First-principles data

When C₃N₄ (space group P6₃/m) is calculated with diffusion Monte Carlo on cohesion (with LDA's fixed nodes, against r2SCAN), the DMC correction to the cohesive energy is 0.01 eV/atom.
When CaP₂ (space group Pna2₁) is calculated with diffusion Monte Carlo on cohesion (with LDA's fixed nodes, against r2SCAN), the DMC correction to the cohesive energy is -0.19 eV/atom.